DFT results

At the vdW-DF-cx level, Cs2Rb2KCuSb2 (space group R-3m) shows a m_h* (harmonic average over directions) of 1.539 m0.

According to PBEsol+SOC, intermetallic MnFe₄Al₃ (space group P4/mmm, #123) (uniaxial strain ∥ [001]: +2%) (remark: doubtful: the run may have ended in a false, metastable or unconverged electronic or spin state) has a magnetic moment of 0.24 Bohr magnetons per atom.

At the GW (G₀W₀@PBE) level, C₇H₉NO₂S (space group P1, #1) (at 2 GPa) shows a computed smallest valence-to-conduction band gap at the same k-point of 6.198 eV.

According to PET-MAD-S 1.6 (machine-learned potential), Ba₂BiSbO₆ (space group R-3, #148) (ε_biax = +1% in the (0001) plane) has a strain energy of 2.150 meV atom⁻¹ and an average in-plane stress (tensile positive) of 2.183 GPa.